Computed values

compound & symmetry & system & theory & remark & principal ²⁹Si hyperfine value (smallest in size) [MHz] & principal ²⁹Si hyperfine value (middle in size) [MHz] & principal ²⁹Si hyperfine value (largest in size) [MHz] \\
\hline
diamond cubic Si & Fd-3m & Cd on Si's site, charge +1, spin 3/2, about Td symmetry, nucleus: Si with 4 Si at 2.35 to 2.36 Å, 9.73 Å from the atom with the most spin, mean of 12 alike & HSE & the isotropic part lacks core polarization & 0.11 & 0.16 & -1.29 \\
beta-SiC & - & O-vacancy pair ($\mathrm{O_{C}}$–$\mathrm{V_{Si}}$), 3C polytype, charge 0, spin 1, about C3v symmetry, nucleus: Si with 4 C at 1.88 to 1.89 Å, 4.65 Å from the atom with the most spin, mean of 3 alike & HSE & the isotropic part lacks core polarization & -0.98 & -1.04 & -2.02 \\
β-Si3N4 & P63/m & N on Si's site, charge +2, spin 1/2, about Cs symmetry, nucleus: Si with 4 N at 1.72 to 1.73 Å, 1.72 Å from the atom with the most spin, the lower in isotropic coupling's size of 2 such & HSE & the isotropic part lacks core polarization & 29.2 & 30.4 & 31.9 \\
alpha-quartz SiO$_2$ & No. 154 & N-N pair ($\mathrm{N_{O}}$–$\mathrm{N_{O}}$), charge +1, spin 1/2, about C1 symmetry, nucleus: Si with 3 O at 1.59 to 1.62 Å and 1 N at 1.87 Å, 1.87 Å from the atom with the most spin & HSE & the isotropic part lacks core polarization & 8.51 & 12.6 & 13.6 \\